Calculated properties

| compound | case | method | length of the new Al-C bond in the product [Å] | length of the new Al-H bond in the product [Å] |
|---|---|---|---|---|
| H-covered 4H-SiC(0001) with bilayer steps | reaction AlCH3(g) + H* → AlH(CH3)* (insertion in a surface bond) at a surface C atom at a step's edge, 2.62 nm² cell | r²SCAN+rVV10 | 2.00 | 1.58 |